{"compound": "orthorhombic Y3Si2O8Cl", "space_group": "Pnma, no. 62", "system": "(100) surface, outermost layer YO2, subsurface 2 O", "method": "r2SCAN meta-GGA", "specific surface energy [J m-2]": 1.1}
{"compound": "4H-ZnS", "space_group": "P63mc", "system": "neutral S vacancy, site 2b at 1/3 2/3 0.44, S-rich", "method": "r2SCAN meta-GGA", "defect formation energy without geometry optimisation [eV]": 4.61, "change in total magnetic moment [μB]": 0.0}